First-principles data

antipolar orthorhombic (Pbca) ZrO2 with La on 6.25% of the cation sites and compensating vacancies on 1.56% of the O sites, clamped to the polar phase's (001) plane at -3% biaxial strain, in its own lowest orientation, one quasi-random Zr30La2O63 cell / r2SCAN+rVV10 (remark: not checked against measurements) / energy relative to the polar orthorhombic Pca2_1 film -71.5 meV per formula unit
vapor-phase conversion of HfHF3 and SiH4 into HfH2F2 and SiH3F by exchange of ligands / ωB97X-D3(BJ) / R_Hf–F (reacting bond in reactant 1) 1.90 Å / Mayer bond order of the first reactant's reacting hafnium–fluorine bond 0.99 / Hirshfeld stockholder charge of the first reactant's hafnium atom 0.96 e / Si–H interatomic distance for the bond undergoing reaction in the second reactant 1.48 Å / BO_Mayer(Si–H) of the reacting bond in reactant 2 0.96 / Hirshfeld atomic charge q(Si) in the second reactant 0.29 e
ordered Hf0.5Zr0.5O2 (Pc, No. 7), Al_Hf–Y_Zr complex, polar orthorhombic phase, Hf and Zr in alternate (001) planes, charge -1, spin 1/2, about C1 symmetry, nucleus: Y with 7 O at 2.13 to 2.45 Å, part of the defect, 2.45 Å from the atom with the most spin / DD-PBE0 on HSE06 geometries (remark: this charge is never the stable one; the isotropic part lacks core polarization) / isotropic hyperfine constant a of yttrium-89 0.98 MHz / anisotropic ⁸⁹Y hyperfine parameter b (A∥ = a + 2b) -0.50 MHz
adsorbed CHCNH2 → adsorbed CHCNH + adsorbed H on η2-CuAl(001) with Al/Cu termination, lattice axes labelled so that b < c < a / RPBE//rev-vdW-DF2 (remark: not checked against measurements) / surface reaction energy ΔE, each adsorbate in its own cell 0.15 eV